Calculated properties

| Compound | Space group | Functional | Remark | net magnetization [μB/atom] |
|---|---|---|---|---|
| monoclinic La14Cr14O39 | C2 | r2SCAN+U | - | 0.00 |
| cubic PbPtSe | P213 | r2SCAN+rVV10 | - | 0.00 |
| monoclinic Mo3TcC2 | Pc | r2SCAN | - | 0.00 |
| triclinic VNiC | P-1 | r2SCAN | the magnetic order is undecided | 0.14 |
| trigonal Zn3MnVN4 | P31m | r2SCAN | the magnetic order is undecided | 0.07 |
| monoclinic BiMnSiO5 | C2/c | r2SCAN | - | 0.00 |
| Al3B2 | P2/m | r2SCAN | - | 0.00 |
| CoP2 | P21212 | r2SCAN | - | 0.00 |
| Sr3Ti2VN6 | P21/m | PBEsol | - | 0.00 |
| monoclinic Ti2VO6 | P21 | r2SCAN+U | the magnetic order is undecided | 0.11 |
| monoclinic CoZr3S6 | Pc | r2SCAN | - | 0.00 |
| monoclinic Sc3Si4Bi3 | P21/c | r2SCAN+rVV10 | - | 0.00 |